First-principles data

r2SCAN+rVV10 run on 180° domain wall on the (100) plane of Pca2_1 ZrO2, with the tetragonal pattern kept and the polar layers in register, strained across the polar axis by +1.5% along a and 0% along b finished: average bond length of Zr in the domain interior = 2.168 Å, mean bond distance around Zr atoms at the domain wall = 2.166 Å, mean bond length lav of Zr at the top of the barrier to domain-wall motion = 2.178 Å